DFT results

Compound; Symmetry; System; Theory; Calculated minimum direct band gap [eV]; expt.
BaAl2Ti2O8; P-3; (10-11) surface, 8.2 Å film; HSE; 5.764; -
ScAg2InO4; P-3m1; (10-10) surface, 14.0 Å film; HSE; 2.535; -
tetragonal Mg2ZnO3; P4/nmm, no. 129; (100) surface plane, thickness t = 9.0 Å; PBEsol+D3(BJ); 1.129; -
SnS2; I-42d; (110) surface, 6.1 Å film; HSE; 2.144; bulk SnS2 (CdI2 type, P-3m1): smallest direct gap = 2.88 eV (single crystal, forbidden direct transitions, optical absorption)